PET-MAD-S 1.6 (machine-learned potential) gives hexagonal Sb (antimony) in #194 (remark: doubtful: it includes the strain energy of another functional's geometry) a relative energy E_rel (reference: Pm3̄m structure) of 381.5 meV per atom.
PBE predicts that cubic PbZrO3 in Pm-3m (started as Pmmm) (remark: doubtful: it includes the strain energy of another functional's geometry) has a relative energy E_rel (reference: Pm3̄m structure) of -0.02 meV per atom.
PW91 gives cubic PbHfO3 in Pm-3m (started as Pmmm) a relative energy E_rel (reference: Pm3̄m structure) of 0.00 meV per atom.